Simulation summary

Compound	System	Method	Remark	Result
molybdenum (110) surface with an ordered (2×1) oxygen adlayer in three-fold hollows at half-monolayer coverage	reaction [C4H9S]* + MoCl5 → Cl* + [C4H9S]MoCl4 at a full inhibitor layer of butanethiol (bound by BuSH → C4H9S* + ½ H2; 5.0 per nm²), 1.82 nm² cell, gas at 10 Pa	transition-state theory on optB88-vdW//r²SCAN+rVV10	not checked against measurements; an unconfirmed saddle; each molecule is taken to wait as the bound ion; with estimated vibrations	log10 of the reverse rate constant in s⁻¹ (400 °C) 0.1; log10 of the reaction probability per collision (400 °C) -6.6
clean W(110) surface	isopropoxodimethylaluminium adsorbed on a full inhibitor layer of butanethiol (bound by BuSH → C4H9S* + ½ H2; 6.1 per nm²), 1.48 nm² cell	transition-state theory on optB88-vdW//r²SCAN+rVV10	not checked against measurements; with estimated vibrations	log10 of the rate constant of molecular desorption in s⁻¹ (150 °C) 12.8
clean Cu(111) surface	reaction Hf(NMe2)4 → C8H23HfN4* + H* (by C-H scission; Hf(NMe2)4 = tetrakis(dimethylamido)hafnium) at a full inhibitor layer of butyltrihydroxysilane (bound by Si(nBu)(OH)3 → SiC4H11O3* + ½ H2; 5.4 per nm²), less one molecule per cell,, 1.48 nm² cell	optB88-vdW//r²SCAN+rVV10	not checked against measurements; from a constrained structure, not a true saddle; the inhibitors move aside, over an unknown barrier; the reference layer relaxed to a lower form	transition-state energy (relative to the separated reactants) 2.33 eV; activation barrier (from the adsorbed state) 3.13 eV
clean TiN(100)	reaction [C4H9S]* + GaMe3 → Me* + [C4H9S]GaMe2 (GaMe3 = trimethylgallium) at a full inhibitor layer of butanethiol (bound by BuSH → C4H9S* + ½ H2; 5.6 per nm²), 1.78 nm² cell	r²SCAN+rVV10	not checked against measurements; from a constrained structure, not a true saddle; the products lie above the transition state; the reference layer relaxed to a lower form; the top may be a constrained point on the way into the layer	transition-state energy (relative to the separated reactants) 1.52 eV